[rev-vdW-DF2//r²SCAN+rVV10] H-covered AlN(0001)-2×2 with N adatoms, neutral Sb atom on N's site, 1.00 nm² cell (remark: r2SCAN+rVV10 missed its lab check; includes a rearrangement of the surface): segregation energy from the sixth atomic layer to an adatom's place (negative if favourable) = -7.45 eV, segregation energy from the sixth atomic layer to the second atomic layer (negative if favourable) = -7.36 eV, segregation energy from the sixth atomic layer to the fourth atomic layer (negative if favourable) = -0.70 eV
[RPBE//r²SCAN+rVV10] clean AlN(000-1)-2×2 with Al adatoms, neutral Sc atom on Al's site, 1.00 nm² cell (remark: r2SCAN+rVV10 missed its lab check): segregation energy, sixth layer → adatom position, negative if favourable = -1.99 eV, energy change on moving the atom from the sixth layer to the second layer = -1.34 eV, ΔE_seg (L6 → L4), <0 favourable = -0.03 eV